DFT results

crystal	space group	system	expt.	theory	result
Ga3PSb2	I-4m2	at 0.5 GPa	-	PET-OMat-S (machine-learned potential)	κ_l,avg (300 K) 14.35 W m⁻¹ K⁻¹; κ_L (⊥ c, 300 K) 15.61 W m⁻¹ K⁻¹; orientation-averaged phonon thermal conductivity at room temperature for isotopically pure material 14.60 W m⁻¹ K⁻¹
InGaP2	P3m1	-	-	PET-OMat-S+D3(BJ) (machine-learned potential)	κ_l,avg (300 K) 39.41 W m⁻¹ K⁻¹; κ_L (⊥ c, 300 K) 41.57 W m⁻¹ K⁻¹; lattice thermal conductivity κ_L along c at room temperature 35.11 W m⁻¹ K⁻¹; orientation-averaged phonon thermal conductivity at room temperature for isotopically pure material 40.52 W m⁻¹ K⁻¹
ZnMg5O6	P-4m2	P = 3 GPa	-	PET-OMAD-S (machine-learned potential)	κ_l,avg (300 K) 24.57 W m⁻¹ K⁻¹; κ_L (⊥ c, 300 K) 22.86 W m⁻¹ K⁻¹; lattice thermal conductivity κ_L along c at room temperature 28.00 W m⁻¹ K⁻¹; orientation-averaged phonon thermal conductivity at room temperature for isotopically pure material 25.95 W m⁻¹ K⁻¹
antifluorite Li2O	-	-0.5% uniaxial strain parallel to [001]	-	PET-MAD-S 1.6 (machine-learned potential)	κ_l,avg (300 K) 28.35 W m⁻¹ K⁻¹; κ_L (⊥ c, 300 K) 27.91 W m⁻¹ K⁻¹; lattice thermal conductivity κ_L along c at room temperature 29.22 W m⁻¹ K⁻¹; orientation-averaged phonon thermal conductivity at room temperature for isotopically pure material 29.84 W m⁻¹ K⁻¹
SnCa2O4	Imma	-	-	PET-OMat-S (machine-learned potential)	κ_l,avg (300 K) 10.39 W m⁻¹ K⁻¹; orientation-averaged phonon thermal conductivity at room temperature for isotopically pure material 10.54 W m⁻¹ K⁻¹
Al2O3	R3m	ε_biax = +3% in the (0001) plane	unstrained Al2O3 (corundum, R-3c): thermal conductivity 0.3 W/(cm K) (in the basal plane, 298 K); unstrained Al2O3 (phase not stated): thermal conductivity 0.35 W/(cm K) (ceramic, 99.7 HF grade); unstrained Al2O3 (α (sapphire), R-3c): thermal conductivity 35 W/(m K) (single crystal, along c)	PET-MAD-S 1.6 (machine-learned potential)	κ_l,avg (300 K) 11.28 W m⁻¹ K⁻¹; κ_L (⊥ c, 300 K) 10.20 W m⁻¹ K⁻¹; lattice thermal conductivity κ_L along c at room temperature 13.46 W m⁻¹ K⁻¹; orientation-averaged phonon thermal conductivity at room temperature for isotopically pure material 11.29 W m⁻¹ K⁻¹
MgZn2O3	I4/mmm	+0.8% biaxial strain in the (001) plane	-	PET-MAD-S 1.6 (machine-learned potential)	κ_l,avg (300 K) 11.90 W m⁻¹ K⁻¹; κ_L (⊥ c, 300 K) 12.74 W m⁻¹ K⁻¹; orientation-averaged phonon thermal conductivity at room temperature for isotopically pure material 12.06 W m⁻¹ K⁻¹
ordered Ge0.25Si0.75	P-4m2	ε_biax = +1.5% in the (001) plane	Ge0.25Si0.75 (alloy, amorphous): thermal conductivity 0.76 W/(m K) (298 K, sputtered film, out-of-plane), thermal conductivity 0.76 W/(m K) (298 K, cross-plane, sputtered film)	PET-OMAD-S (machine-learned potential)	κ_l,avg (300 K) 63.50 W m⁻¹ K⁻¹; κ_L (⊥ c, 300 K) 67.94 W m⁻¹ K⁻¹; lattice thermal conductivity κ_L along c at room temperature 54.62 W m⁻¹ K⁻¹; orientation-averaged phonon thermal conductivity at room temperature for isotopically pure material 69.81 W m⁻¹ K⁻¹